First-principles data

According to PBEsol+DMFT, CdIrNiGa in No. 216 has a computed E$_{gap}$ of 0.00 eV.

At the r2SCAN meta-GGA level, PtPd$_6$Cu in No. 123 (at the lattice parameters of PtPd$_6$Au) shows a computed E$_{gap}$ of 0.00 eV.

According to CAM-B3LYP, Sr4Li3AgTe4F4 in I-42m has a computed E$_{gap}$ of 6.15 eV.

At the HISS level, CoPtNi$_2$Si$_4$ in No. 107 (at the lattice parameters of CoPtNi$_2$Al$_4$) shows a computed E$_{gap}$ of 0.00 eV.

According to vdW-DF, ordered Mg$_{0.25}$Cd$_{0.75}$Se in No. 12 has a computed E$_{gap}$ of 0.00 eV.

At the TM level, NbW$_6$Al in No. 123 (ε$_{biax}$ = +2.4% in the (001) plane) shows a computed E$_{gap}$ of 0.00 eV.

According to r2SCAN meta-GGA, MnAu$_6$Ag$_2$ in No. 12 has a computed E$_{gap}$ of 0.00 eV.

According to HSE06 hybrid DFT, RuTeCl in No. 1 (remark: doubtful: the cells may differ in a second way, such as a distortion that only some of them made, so their differences needn't come from the stated change) has a computed E$_{gap}$ of 0.46 eV.

At the HSEsol level, Ca$_2$Ir$_3$Pb in No. 166 shows a computed E$_{gap}$ of 0.00 eV.

According to r2SCAN0, CsPdC$_2$N$_2$Br in No. 139 has a computed E$_{gap}$ of 3.94 eV.

According to GW (G0W0 from HSE06), Mg5OSe4 in Immm has a computed E$_{gap}$ of 2.98 eV.

At the AM05 level, ordered Rb$_{1.5}$K$_{0.5}$CuP in No. 6 shows a computed E$_{gap}$ of 1.10 eV.

According to r2SCAN+D3(BJ), Ca$_3$La$_3$As$_2$PS$_3$ in No. 8 has a computed E$_{gap}$ of 0.98 eV.

At the DFT-LDA level, ordered Pb$_2$SnS$_{1.5}$Se$_{1.5}$ in No. 8 (ε$_{biax}$ = -1.5% in the (100) plane) shows a computed E$_{gap}$ of 0.00 eV.

At the r2SCAN+D3(BJ) level, C$_2$H$_6$Se$_6$ in No. 14 (-1.5% uniaxial deformation along [010], cell otherwise fixed) shows a computed E$_{gap}$ of 0.56 eV.

At the optB86b-vdW level, KLu$_2$NbO$_6$ in No. 14 shows a computed E$_{gap}$ of 3.34 eV.

At the HSE06+D3 level, C$_2$H$_8$ClN$_5$O in No. 2 shows a computed E$_{gap}$ of 5.85 eV.

At the WC level, ordered Sn$_{0.8}$Ge$_{0.2}$Te in No. 79 (ε$_{biax}$ = +2% in the (001) plane) shows a computed E$_{gap}$ of 0.63 eV.

At the r2SCAN meta-GGA level, InPSTe$_2$ in No. 44 (under an applied pressure of 1 GPa) shows a computed E$_{gap}$ of 0.00 eV.

According to HSE06 hybrid DFT, LaPdCuCd in No. 160 has a computed E$_{gap}$ of 0.00 eV.

According to GGA-PBEsol, Fe$_2$Co$_5$Ni$_2$Si in No. 123 has a computed E$_{gap}$ of 0.00 eV.

According to r2SCAN+D3(BJ), bromoform (CHBr$_3$) in No. 173 (under an applied pressure of 3 GPa) has a computed E$_{gap}$ of 3.67 eV.

At the r2SCAN+D3(BJ) level, C$_9$H$_9$NO$_2$ in No. 2 (ε$_{biax}$ = -2.4% in the (001) plane) shows a computed E$_{gap}$ of 3.12 eV.

According to r2SCAN meta-GGA, LaScAl$_2$O$_6$ in No. 44 (ε$_{biax}$ = +0.8% in the (001) plane) has a computed E$_{gap}$ of 4.20 eV.

At the GGA-PBEsol level, LiAgSnN$_2$ in No. 115 (at the lattice parameters of LiAgPbN$_2$) shows a computed E$_{gap}$ of 0.00 eV.

According to r2SCAN-L, PtPd5 in C2/m has a computed E$_{gap}$ of 0.00 eV.

According to HSE06 hybrid DFT, PbZn$_2$S$_3$ in No. 156 has a computed E$_{gap}$ of 1.64 eV.

According to HSE06 hybrid DFT, InHBr$_2$ in No. 140 has a computed E$_{gap}$ of 2.29 eV.

According to r2SCAN meta-GGA, CV$_2$ in No. 164 (uniaxially strained by +2.4% along [0001]) has a computed E$_{gap}$ of 0.00 eV. Measurements on unstrained VC0.5 (alloy, orthorhombic, Pbcn) find a band gap of 0 eV (a metal, no gap).

According to optB88-vdW, Nb$_2$V$_2$B$_3$ in No. 12 (at the lattice parameters of Nb$_2$V$_2$C$_3$) has a computed E$_{gap}$ of 0.00 eV.

According to HSE06 hybrid DFT, ThMn2Si2 in I4/mmm (spins up-up-down) has a computed E$_{gap}$ of 0.00 eV.

At the MS0 level, Lu$_3$PdNi$_2$ in No. 123 (ε$_{biax}$ = +2% in the (100) plane) shows a computed E$_{gap}$ of 0.00 eV.